With r²SCAN, we obtain for BaVO₅SeF (space group No. 61) a Ba-site Vzz of -9.57 ×10²¹ V/m², a ηQ(Ba) of 0.43, an abs(CQ) for Ba of 54.6 MHz, a highest Ba NQR frequency of 28.1 MHz, a V-site Vzz of -6.83 ×10²¹ V/m² and a ηQ(V) of 0.66.

Calculations on quadruple perovskite Fe₄Cu₃LuO₁₂ with r²SCAN+U yield a Lu-site Vzz of 0.00 ×10²¹ V/m², a Cu-site Vzz of -12.7 ×10²¹ V/m², a ηQ(Cu) of 0.34, an abs(CQ) for Cu of 67.6 MHz, a highest Cu NQR frequency of 34.4 MHz and a Fe-site Vzz of -1.12 ×10²¹ V/m².

With r²SCAN, we obtain for ZrPdKF₇ (space group No. 52) a K-site Vzz of 1.76 ×10²¹ V/m², a ηQ(K) of 0.04, an abs(CQ) for K of 2.56 MHz, a highest K NQR frequency of 1.28 MHz, a Zr-site Vzz of 4.38 ×10²¹ V/m² and a ηQ(Zr) of 0.93.

With r²SCAN, we obtain for R-niobium pentoxide a Nb-site Vzz of -8.11 ×10²¹ V/m², a ηQ(Nb) of 0.24, an abs(CQ) for Nb of 62.8 MHz and a highest Nb NQR frequency of 10.4 MHz.

With r²SCAN, we obtain for RhNiCaP₂ (space group No. 119) a Ca-site Vzz of -0.63 ×10²¹ V/m², a ηQ(Ca) of 0.00, an abs(CQ) for Ca of 0.618 MHz, a highest Ca NQR frequency of 0.132 MHz, a Ni-site Vzz of -1.06 ×10²¹ V/m² and a ηQ(Ni) of 0.00.

Calculations on CsRb₂KTe₂O₆ (space group No. 150) with r²SCAN yield a Cs-site Vzz of -13.8 ×10²¹ V/m², a ηQ(Cs) of 0.00, an abs(CQ) for Cs of 1.15 MHz, a highest Cs NQR frequency of 0.246 MHz, a Rb-site Vzz of 2.52 ×10²¹ V/m² and a ηQ(Rb) of 0.00.

Calculations on Mn₂ScGeC (space group No. 63) with r²SCAN yield a C-site Vzz of -2.12 ×10²¹ V/m² and a ηQ(C) of 0.04.

With r²SCAN+U+rVV10, we obtain for Fe₂K₃Cl₉ (space group No. 164) a Fe-site Vzz of 2.50 ×10²¹ V/m² and a ηQ(Fe) of 0.00.

With r²SCAN, we obtain for RuAgO₄ (space group No. 2) an Ag-site Vzz of 3.77 ×10²¹ V/m², a ηQ(Ag) of 0.95, a Ru-site Vzz of 8.41 ×10²¹ V/m², a ηQ(Ru) of 0.64, an abs(CQ) for Ru of 93.5 MHz and a highest Ru NQR frequency of 26.2 MHz.

With r²SCAN, we obtain for LiPbLuSe3 (space group C2/m) a Lu-site Vzz of -1.27 ×10²¹ V/m², a ηQ(Lu) of 0.44, an abs(CQ) for Lu of 107 MHz and a highest Lu NQR frequency of 22.5 MHz.

With r²SCAN, we obtain for Zn₂Ag₇Sr₃ (space group No. 166) a Zn-site Vzz of -3.13 ×10²¹ V/m², a ηQ(Zn) of 0.00, an abs(CQ) for Zn of 9.24 MHz and a highest Zn NQR frequency of 2.77 MHz.

Calculations on InZnAg₆Sr₂ (space group No. 12) with r²SCAN yield a Sr-site Vzz of 1.46 ×10²¹ V/m², a ηQ(Sr) of 1, an abs(CQ) for Sr of 10.8 MHz, a highest Sr NQR frequency of 1.64 MHz, a Zn-site Vzz of -5.77 ×10²¹ V/m² and a ηQ(Zn) of 0.34.